Simulation summary

Compound	System	Functional	Remark	min E$_{seg}$ vs. substitutional solute in bulk Mo (E$_{seg}$ < 0: segregation favored) [eV]
Zr at the Σ17 (530)/[001] STGB of body-centered cubic Mo	one segregated atom for every 0.87 nm² of boundary	r2SCAN	this method missed its lab check	-0.72